Calculated properties

Task: estimate the r2SCAN result for Al2WO6 (P-31m) (at 7.5 GPa).
Answer: lowest Γ-point phonon frequency excluding acoustic modes (imaginary reported as negative) 274.5 1/cm, average κ<sub>L</sub> at 300 K 31.33 W/(m K), κ<sub>lat</sub> ⊥ c at 300 K 29.60 W/(m K), c-axis κ<sub>lat</sub> at 300 K 34.80 W/(m K) and average lattice thermal conductivity of the isotopically pure crystal at 300 K 31.76 W/(m K)

Task: estimate the r2SCAN+D3(BJ)-ATM result for Na<sub>2</sub>ScSbTe<sub>4</sub> (P2/m, monoclinic).
Answer: direction-averaged hole mass m<sub>h</sub> (harmonic mean) 0.282 mₑ

Q: What does HSE06 give for Ba<sub>3</sub>Ta<sub>2</sub>O<sub>8</sub> (R-3m, rhombohedral)?
A: The computed electronic band gap is 6.05 eV.

Q: What does rVV10 give for ScSb2Se2S2Br (C2/m) (+2% uniaxial strain along [010])?
A: The strain energy per atom is 2.279 meV per atom and the axial stress under uniaxial loading (tensile positive) is 1.407 GPa.